Task: estimate the r2SCAN+rVV10+SOC result for the (11-20) surface plane of BaMgCu2 in P63/mmc (film 9.0 angstroms in thickness).
Answer: E_vac − EF 2.94 eV

Task: estimate the r2SCAN result for the (100) surface plane of Ag8Sn3 in C2/m (film 9.1 angstroms in thickness).
Answer: E_vac − EF 4.26 eV

Q: What does WC give for a (111) film of Sr2Rh (about 8 Å thick)?
A: The E_vac − EF is 2.36 eV.

Task: estimate the r2SCAN result for the (11-20) surface plane of CrV2MoN4 in P3m1 (film 6.8 angstroms in thickness).
Answer: E_vac − EF 4.00 eV

Task: estimate the r2SCAN result for the (100) surface plane of Zr2IrZn in P21/m (film 10.1 angstroms in thickness).
Answer: E_vac − EF 4.26 eV

Task: estimate the r2SCAN+SOC result for the (010) surface plane of Lu2Pt in Pnma (film 9.2 angstroms in thickness).
Answer: E_vac − EF 3.28 eV

Q: What does SOGGA give for the (110) surface plane of Ba3Ga2Si4 in C2/m (film 7.9 angstroms in thickness)?
A: The E_vac − EF is 3.14 eV.

Task: estimate the LDA result for the (10-10) surface plane of Y4Zn3Al in R-3m (film 4.3 angstroms in thickness).
Answer: E_vac − EF 2.67 eV

Task: estimate the HSE06 result for the (100) surface plane of LaPt3Sb in I4mm (film 10.4 angstroms in thickness).
Answer: E_vac − EF 3.82 eV

Task: estimate the HISS result for the (010) surface plane of Y7Pd2S2 in Imm2 (film 22.3 angstroms in thickness).
Answer: E_vac − EF 3.65 eV

Task: estimate the optB88-vdW result for the (10-10) surface plane of BaRh2In in P63/mmc (film 8.0 angstroms in thickness).
Answer: E_vac − EF 2.70 eV

Q: What does PBEsol give for a (110) thin film of TiIrO4 (~9 Å thick ({100} of the parent tetragonal lattice), outermost O replaced by Se)?
A: The E_vac − EF is 5.36 eV.

Task: estimate the HSEsol result for the (100) surface plane of BaScSi in P4/nmm (film 4.8 angstroms in thickness).
Answer: E_vac − EF 2.64 eV

Task: estimate the r2SCAN result for the (110) surface of Ti4RhPd in P4/mmm (8.6 Å film).
Answer: E_vac − EF 4.15 eV

Q: What does rev-vdW-DF2 give for the (001) surface plane of Au2CuSn4 in C2/m (film 5.9 angstroms in thickness)?
A: The E_vac − EF is 4.37 eV.

Task: estimate the PBEsol result for the (11-20) surface plane of SrMgPd4Sn2 in R-3m (film 11.3 angstroms in thickness).
Answer: E_vac − EF 3.99 eV